Calculated properties

An F atom (bonded to Si) of intact adsorbed SiF2 on bare α-Al2O3(0001) (coverage 0.73 per nm²) was studied in r2SCAN on r2SCAN+rVV10 geometries (remark: partly dissociated, with a bond stretched by over 18%; at best metastable, as a reacted form is lower), where its Q_Bader of F (ground state) equals -0.86 e, its final-state Bader charge of F, including the core-hole charge equals -0.05 e and its extra electrons in the adsorbate's Bader volumes with the core hole relative to the ground state (overestimate of charge transfer) equals 0.19.

a CuInP2S6-type monolayer of CuBiP2S6 in its polar form (the polar form is taken with its dipole pointing up, in an applied vertical field D/ε0, positive upward, atoms held fixed, steps are vacuum above minus below, without the applied field's own drop) was studied in r2SCAN+rVV10 (remark: not checked against measurements), where its electrostatic potential jump at a displacement field of -2 V/nm equals -761.3 mV, its electrostatic potential jump at a displacement field of -1 V/nm equals -240.1 mV, its electrostatic potential jump at a displacement field of -0.4 V/nm equals 72.5 mV, its electrostatic potential jump at a displacement field of 0 V/nm equals 281.0 mV, its electrostatic potential jump at a displacement field of 0.4 V/nm equals 489.4 mV and its electrostatic potential jump at a displacement field of 1 V/nm equals 802.1 mV.

Within DD-PBE0 on HSE06 geometries, a Hᵢ-Ta_Zr pair in monoclinic zirconia [P2₁/c, no. 14] (charge -1, spin 1/2, about C1 symmetry, nucleus: Ta with 1 H at 1.81 Å and 7 O at 2.07 to 2.32 Å, part of the defect and with the most spin) (remark: transition-metal guests' couplings missed their lab check; much of the isotropic part may be the PAW potential's error; the PAW potential made test molecules' isotropic parts too large; the orbital term is left out, and may be large; the isotropic part lacks core polarization) is found to have an isotropic hyperfine interaction parameter for tantalum-181 of -558 MHz.

The vanadium interstitial in α-germanium (at the measured lattice, charge +1, spin 2, about Td symmetry, nucleus: Ge with 4 Ge at 2.44 to 2.45 Å, 6.19 Å from the atom with the most spin, mean of 12 alike) was studied in DD-PBE0 on HSE06 geometries (remark: a mean over unlike nuclei or directions; the isotropic part lacks core polarization), where its ⁷³Ge Fermi contact hyperfine interaction equals -1.20 MHz and its uniaxial part (A∥ − A_iso)/2 of the Ge-73 hyperfine tensor equals -0.03 MHz.

A Co_Y center in cubic yttrium oxide [Ia3̄, no. 206] (at the Y site with 6 O neighbors (average distance 2.28 Å), spin moment 6 μB in the +2 charge state and 5 μB in the +1 charge state, with the +1 charge state in a metastable structure) was studied in DD-r2SCAN (remark: the same atoms are lower as another defect; the spin is unsure), where its configuration-coordinate difference ΔQ between the q = +2 and q = +1 equilibrium geometries equals 2.71 amu^½ Å and its largest shift in atomic position between the relaxed +2 and +1 charge states equals 0.16 Å.

one H2O molecule on free-standing graphene with a 16-atom hole (four rings, fused as in pyrene) whose 10 rim atoms each carry one F was studied in rev-vdW-DF2 on r2SCAN+rVV10 geometries (remark: r2SCAN+rVV10 missed its lab check on the few such cases measured), where its ΔE_ads in the physisorption well (negative when bound) equals -0.197 eV.

tetragonal (P42/nmc) ZrO₂ co-doped with 6.25 at.% Mg and 12.5 at.% Ta (cation basis) (0 GPa, Zr₂₆Ta₄Mg₂O₆₄ quasirandom supercell, single configuration) was studied in DFT (LDA) (remark: the same calculation in r2SCAN+rVV10 missed its lab check), where its energy relative to the polar orthorhombic Pca2_1 phase equals 14.4 meV per formula unit.

Within HSE06-D3(BJ)//r2SCAN+rVV10, the reaction O-H* + O-SiCl3* → (O)2SiCl2* + HCl (later ligand exchange; following O-H* + SiCl4 → O-SiCl3* + HCl; the grafted Si is bonded to two O and one OH of the surface) on hydroxylated monoclinic HfO2(001), with 7.6 bridging OH per nm² (1.06 nm² cell) (remark: not checked against measurements) is found to have an E(separated products) − E(initial state) of 0.37 eV, an energy of reaction to the adsorbed products, without desorption of -0.16 eV and an energy change on desorption of the product molecule (adsorbed → gas) of 0.54 eV.

The band of the Si-O stretch of OH bonded to Si (mixed with the Si-O stretch of O bonded to Hf and Si; 2 modes per cell) at the reacting site after the step O-H* + O-Hf(C5H5)(NMe2)2* → (O)2Hf(C5H5)(NMe2)* + HNMe2 (earlier: HfCp(NMe2)3 binds at O-H and loses NMe2 as HNMe2) on amorphous SiO2 with 4.1 OH per nm² (1.5 nm² cell) was studied in r2SCAN+rVV10 (remark: not checked against measurements; one small patch, and a learned potential made the glass; the product may have lower forms), where its IR band intensity per simulation cell (electric field along the surface normal) equals 4.7 km/mol.

Within DFT-r2SCAN, a Ca_Zr center in zirconium diboride (ZrB₂) [P6/mmm, no. 191] (rich limits from the elemental reference phases or the onset of spontaneous vacancy formation, neglecting secondary compound phases) (remark: not checked against measurements; may not be converged with the cell's size) is found to have a defect formation energy of dissolved Ca, Zr-rich chemical potentials, bulk Ca reference of 2.56 eV and a defect formation energy of dissolved Ca, B-rich chemical potentials, bulk Ca reference of -0.64 eV.

a Ga dangling bond (backed by two As and one O) near the interface of Al2O3 on cation-terminated In0.5Ga0.5As(001) (0.5 Å into the In0.5Ga0.5As from interface 1, the upper cation-terminated (001) face of In0.5Ga0.5As against Al2O3, total charge 0, reaction: among the atoms of Ga• + NH3, a step that breaks N-H and forms Ga-H and Al-O) was studied in DFT-HSE06 (remark: one path at one site in one model; an end point may not be fully relaxed; the path dips below its end; the products have a lower arrangement; not checked against measurements), where its final-state energy relative to the isolated neutral dangling bond and gas-phase NH₃ equals 1.25 eV.

Randomly placed Pd atoms on Al sites in Al3Sc [Pm-3m] (12.0 per 100 lattice sites, or 16% of the Al sites) was studied in DFT-PBEsol, where its density equals 4.08 g/cm3 and its relative volume difference from the pristine crystal with the same number of sites (uncertain by 0.5 percentage points or more) equals -1.5 %.

a Se vacancy (V_Se) close to the interface between h-BN and the underlying monolayer WSe₂ (at a depth of 1.6 Å in single-layer WSe₂ from interface 1) was studied in TASK (remark: one site in one model; one charge is only metastable; includes a wider rearrangement of the stack; the same calculation in HSE06 missed its lab check), where its trap energy above the valence band of 1L WSe₂, -1/-2 transition equals 1.96 eV.

Within optB88-vdW on rev-vdW-DF2 geometries, an ordered monolayer of the phosphonic acid C12H11O3P (R-PO(OH)2 → RPO3H* + H*, R = biphenyl-4-yl, H* on a surface anion) on pristine GaN(101̄0) (surface density 2.43 molecules per nm², 2 in each cell) (remark: this kind of calculation missed its lab check; such changes were mostly too negative; protons moved, so the layer isn't quite the equation's product) is found to have a work function shift relative to the uncoated surface, from the vacuum potential step in the absence of band bending of 1.12 eV.

F-covered W(100) at a coverage of 15.0 F atoms/nm², starting from the clean surface (0.80 nm^2 surface supercell) was studied in r2SCAN+rVV10 (remark: from a provisional projection; r2SCAN+rVV10's magnetism here may be an artefact), where its arithmetic mean of the F-W ICOHP over added F atoms bonded to 2 W equals -3.10 eV and its average covalent bond order ICOBI between F and W for newly added F bonded to 2 W equals 0.33.

The reaction La* + 3 F* + PEt3(g) → La vacancy + LaF3(PEt3)(g) at a top La atom (originally bonded to 9 F) on LaF₃(0001) slab (1.33 nm^2 surface supercell) was studied in HSE06-D3(BJ)//r2SCAN+rVV10 (remark: not checked against measurements), where its overall reaction energy per removed atom equals 4.81 eV.

Within DFT-HSE06, a S_N-Ga_Al pair in wurtzite aluminum nitride [P6₃mc, no. 186] (net charge 0, electron spin 1/2, roughly Cs local symmetry) is found to have a net spin magnetization summed over all Al sites of 0.28 electrons, a net spin magnetization summed over all Ga sites of 0.30 electrons, a net spin magnetization summed over all N sites of 0.43 electrons and a net spin magnetization summed over all S sites of 0.00 electrons.

Within G0W0@ωB97X-D3(BJ)//ωB97X-D3(BJ), gaseous Co(CO)2(NO)(OH2) (name: aquadicarbonyl(nitrosyl)cobalt) (remark: not checked against measurements; spin-contaminated) is found to have an EB of occupied level 13 (numbered from the HOMO, degenerate levels grouped) of 15.4 eV, an EB of occupied level 14 (numbered from the HOMO, degenerate levels grouped) of 15.7 eV, an EB of occupied level 15 (numbered from the HOMO, degenerate levels grouped) of 15.8 eV, an EB of occupied level 16 (numbered from the HOMO, degenerate levels grouped) of 16.0 eV, an EB of occupied level 17 (numbered from the HOMO, degenerate levels grouped) of 16.4 eV and an EB of occupied level 18 (numbered from the HOMO, degenerate levels grouped) of 16.7 eV.

Within DFT-r2SCAN, an O atom (bonded to 4 Ga; 2.71 Å from the defect) at an O vacancy (charge 0; the missing O was bonded to 1 In and 2 Ga; nearest metals Ga at 1.6 Å, In at 1.7 Å, Ga at 1.9 Å, Ga at 3.0 Å and Ga at 3.4 Å) in amorphous In-Ga oxide (In:Ga = 1:2) (remark: such values missed their lab check; a learned potential made the glass; the sign means little, as η is near 1) is found to have a ¹⁷O QCC (C_Q) of -2.52 MHz and an EFG asymmetry parameter η of 0.96.

a Si vacancy decorated with 4 H atoms near the interface of HfO₂ on Si(001) (d = 3.1 Å into Si, interface 1: upper Si(001)/HfO₂) was studied in HISS (remark: one site in one model; includes a wider rearrangement of the stack; its rebonding leaves an atom further out short of a bond; its depth differs with its charge; not checked against measurements), where its passivation energy E_pass vs. molecular H₂ (EF = Ev + Eg/2 of Si, exothermic if negative) equals -2.43 eV.

Within RPBE ΔSCF on r2SCAN+rVV10 geometries, a Cl atom (in C2H6ClSi; bonded to Si, and to Ti of the surface) of reacted SiMe2Cl2 (split into C2H6ClSi (on Ti) and Cl (on Ti)) on bare TiN(100) (coverage 0.86 per nm²) (remark: not checked against measurements; other products may be lower) is found to have a core-level Cl 2p3/2 binding-energy shift (relative to Cl bonded to Si in gaseous SiMe2Cl2, after adding the adsorbate-free surface's work function) of -3.60 eV.

Within r2SCAN ΔSCF, a Zn atom (neighbours O at 1.91, 1.98, 2.00 and 2.10 Å; nearest metal In at 3.00 Å) in amorphous In-Ga-Zn-O (In:Ga:Zn = 10:1:1) (pristine, quenched model 7) (remark: not checked against measurements; a learned potential made the glass) is found to have a Zn 2p core-level shift (CLS) from the mean Zn binding energy in the pristine film of 0.05 eV.

Within r2SCAN on HSE06 geometries, a Li_Ga center in β-gallium oxide [C2/m, no. 12] (charge 0, spin 1, on the Ga site with 4 O at a mean 1.84 Å, about C1 symmetry, nucleus: O with 1 Li at 1.97 Å and 2 Ga at 2.02 Å, with the most spin) (remark: in a test radical the isotropic part was over 25% off the all-electron value) is found to have an isotropic part of the ¹⁷O hyperfine tensor of -49.4 MHz and a ¹⁷O anisotropic HFCC A_aniso (A∥ = A_iso + 2A_aniso) of -62.3 MHz.

amorphous GeS₂ with one added Mo atom (+2 charge state, Fermi level at the middle of the gap, averaged over supercells using the most stable site in each) was studied in DD-PBE0 on r2SCAN geometries (remark: not checked against measurements; a learned potential made the glass; the guest binds to a flaw of the glass in some cells; an electronic state is unsure), where its E_sol vs. isolated Mo atom equals -4.06 eV.